Computed values

formula & space group & functional & remark & relative energy E$_{rel}$ (reference: P4/mmm structure) [meV/atom] \\
\hline
Mo2RuNi & I4/mmm & LDA & doubtful: it includes the strain energy of another functional's geometry & 12.46 \\
IrTa & Pnma & PBEsol+SOC & doubtful: it includes the strain energy of another functional's geometry & 27.25 \\
AlCuPt$_2$ & Cmmm & RPA@r²SCAN & - & 35.52 \\
ordered Sr$_{0.5}$Ca$_{0.5}$Te & R-3m & LDA & doubtful: it includes the strain energy of another functional's geometry & -16.55 \\